With r²SCAN, we obtain for a (0001)-oriented Mo2Cr surface (P-3m1) (7.9 Å film) a specific surface energy of 3.15 J m-2.
Calculations on Ag3Cu3Pt (Cmcm) with MACE-MPA-0 (machine-learned potential) yield a G_Hill of 34.42 GPa, an aggregate Young's modulus Y (VRH) of 93.53 GPa, a Γ-point frequency of the computational cell's topmost phonon branch of 216.2 cm⁻¹, a mixing energy relative to Ag3Cu4 and Ag3Pt4 in the I4/mmm structure of -58.57 meV per atom, a polycrystalline Poisson's ratio ν (Hill average) of 0.359 and an aggregate compressional wave velocity VP of 3.752 km s⁻¹.
Calculations on a neutral O interstitial in Ti6NO2 (P-31m) (27-atom cell, from the pure elements) with SCAN+rVV10 (remark: doubtful: it includes the strain energy of another functional's geometry) yield a defect formation energy of -5.21 eV.
With PBEsol, we obtain for a (0 0 1)-oriented Pb3S2Se surface (Immm) (12.7 Å film) a specific surface energy of 0.42 J m-2.